Calculated properties

crystal; space group; system; functional; surface formation energy [J m⁻²]
monoclinic Ta2S3 (tantalum sulfide); P21/m; (10-1)-oriented surface, terminated by S over S and S; DFT-r2SCAN; 0.24
NbSn2; Fddd; (011) surface, ending in Sn over Nb, Sn, Sn and Nb; DFT-r2SCAN; 1.07